DFT results

crystal	symmetry	case	theory	surface energy [J/m2]
Ga2InAuLa	Imm2, #44	(100) facet, slab thickness = 8.7 Å	N12	0.96